First-principles data

β-Si3N4 in P63/m, Hf on Si's site, charge -1, spin 1/2, about Cs symmetry, nucleus: N with 3 Si at 1.72 to 1.76 Å, 3.19 Å from the atom with the most spin by HSE06 => ¹⁴N HFC principal value A$_{ii}$ (lowest in magnitude) 32.2 MHz, nitrogen-14 hyperfine interaction tensor eigenvalue with the middle absolute value 32.4 MHz, ¹⁴N HFC tensor principal value of greatest magnitude 37.7 MHz, core-polarization contribution to the ¹⁴N isotropic hyperfine coupling constant -0.95 MHz
ZnGaInO$_{4}$ in P2/m, no. 10, N–Si complex (N$_{\mathrm{O}}$–Si$_{\mathrm{Ga}}$), Ga and Zn ordered in rows, charge +1, spin 1/2, on the O site with 2 Ga and 2 Zn at a mean 2.03 Å, about C1 symmetry, nucleus: N with 1 Si at 1.76 Å, 1 Ga at 1.99 Å and 1 Zn at 2.04 Å, part of the defect and with the most spin by HSE06 => ¹⁴N HFC principal value A$_{ii}$ (lowest in magnitude) -5.45 MHz, nitrogen-14 hyperfine interaction tensor eigenvalue with the middle absolute value -6.26 MHz, ¹⁴N HFC tensor principal value of greatest magnitude 112 MHz, core-polarization contribution to the ¹⁴N isotropic hyperfine coupling constant -39.7 MHz
α-quartz GeO$_{2}$ in P3$_{1}$21, no. 152, N replacing O (N$_{\mathrm{O}}$), charge +1, spin 1, about C1 symmetry, nucleus: N with 2 Ge at 1.93 to 1.95 Å, part of the defect and with the most spin by HSE06 (remark: a lower, rearranged state exists) => ¹⁴N HFC principal value A$_{ii}$ (lowest in magnitude) -13.7 MHz, nitrogen-14 hyperfine interaction tensor eigenvalue with the middle absolute value 51.7 MHz, ¹⁴N HFC tensor principal value of greatest magnitude 54.0 MHz, core-polarization contribution to the ¹⁴N isotropic hyperfine coupling constant -44.9 MHz
wurtzite AlN, Ge replacing Al (Ge$_{\mathrm{Al}}$), charge 0, spin 1/2, about Cs symmetry, nucleus: N with 3 Al at 1.86 to 1.89 Å and 1 Ge at 2.00 Å, 2.0 Å from the atom with the most spin by HSE06 (remark: this charge is never the stable one) => ¹⁴N HFC principal value A$_{ii}$ (lowest in magnitude) 68.3 MHz, nitrogen-14 hyperfine interaction tensor eigenvalue with the middle absolute value 68.6 MHz, ¹⁴N HFC tensor principal value of greatest magnitude 85.1 MHz, core-polarization contribution to the ¹⁴N isotropic hyperfine coupling constant -4.27 MHz
sinoite (Si$_{2}$N$_{2}$O), P replacing Si (P$_{\mathrm{Si}}$), charge -2, spin 1/2, about C1 symmetry, nucleus: N with 2 Si at 1.63 Å, 2.68 Å from the atom with the most spin by HSE06 (remark: this charge is never the stable one) => ¹⁴N HFC principal value A$_{ii}$ (lowest in magnitude) 22.3 MHz, nitrogen-14 hyperfine interaction tensor eigenvalue with the middle absolute value 22.4 MHz, ¹⁴N HFC tensor principal value of greatest magnitude 33.9 MHz, core-polarization contribution to the ¹⁴N isotropic hyperfine coupling constant -3.33 MHz
wurtzite GaN in P63mc, interstitial H next to interstitial N, charge +1, spin 1/2, about C1 symmetry, nucleus: N with 1 N at 1.34 Å and 2 Ga at 1.91 to 1.92 Å, part of the defect and with the most spin by HSE06 => ¹⁴N HFC principal value A$_{ii}$ (lowest in magnitude) -4.44 MHz, nitrogen-14 hyperfine interaction tensor eigenvalue with the middle absolute value -6.08 MHz, ¹⁴N HFC tensor principal value of greatest magnitude 98.5 MHz, core-polarization contribution to the ¹⁴N isotropic hyperfine coupling constant -34.5 MHz
monoclinic HfO$_{2}$ in P2$_{1}$/c, no. 14, N–N complex (N$_{\mathrm{O}}$–N$_{\mathrm{O}}$), charge +1, spin 1/2, on the O site with 3 Hf at a mean 2.08 Å and the O site with 3 Hf at a mean 2.08 Å, about C1 symmetry, nucleus: N with 1 N at 1.36 Å and 2 Hf at 2.10 to 2.19 Å, part of the defect and with the most spin by HSE06 => ¹⁴N HFC principal value A$_{ii}$ (lowest in magnitude) -4.18 MHz, nitrogen-14 hyperfine interaction tensor eigenvalue with the middle absolute value -5.83 MHz, ¹⁴N HFC tensor principal value of greatest magnitude 86.5 MHz, core-polarization contribution to the ¹⁴N isotropic hyperfine coupling constant -30.5 MHz
3C-SiC in F$\bar{4}$3m, no. 216, N–vacancy complex (N$_{\mathrm{C}}$–V$_{\mathrm{Si}}$), 3C polytype, charge 0, spin 3/2, about C3v symmetry, nucleus: N with 3 Si at 1.78 Å, part of the defect, 3.45 Å from the atom with the most spin by HSE06 (remark: a state with opposed spins is lower; not HSE06's ground state) => ¹⁴N HFC principal value A$_{ii}$ (lowest in magnitude) 2.38 MHz, nitrogen-14 hyperfine interaction tensor eigenvalue with the middle absolute value 2.38 MHz, ¹⁴N HFC tensor principal value of greatest magnitude 5.16 MHz, core-polarization contribution to the ¹⁴N isotropic hyperfine coupling constant -0.92 MHz